Simulation summary

Compound  Case  Functional  Remark  Result
the aqueous oxidation of the Si-H bond of SiH2(NH2)-H (a cluster model of hydrogen-rich nitride or polysilazane) by HO2⁻  3 further explicit waters, etchant at 1 mol/L, multistep oxidation  ωB97M-V/C-PCM//B3LYP-D4  this method missed its lab check; no saddle was found, so a constrained structure stands in for it  Gibbs free energy change at 25 °C from the separated reactants to transition state 1 (Si-O bond-forming step) 32.4 kJ mol⁻¹
Mo at the Σ5 (210)[001] symmetric tilt grain boundary in fcc Cu  substituting for Cu, 3.5 solute atoms per nm²  r2SCAN  -  closest Mo-Cu approach 2.62 Å; Bader charge of the Mo solute 0.64 e; GB expansion along the plane normal, referenced to the clean GB 0.11 Å